r²SCAN+U gives Rb3MgMn2F9 [P-3m1] a mean electron effective mass of 0.50 electron masses. r²SCAN+rVV10 predicts that monoclinic TbSm$_2$Cs$_3$Te$_6$ [C2/m] has a distance to the next valence band of 0.00 eV. DFT (r2SCAN) predicts that cubic CoFeTiSi [F$\bar{4}$3m] has a calculated band gap of 0.00 eV. DFT (r2SCAN) gives TiTaSn4 [I4/mcm] a states at Fermi level with spin-orbit coupling of 0.61 per eV per atom.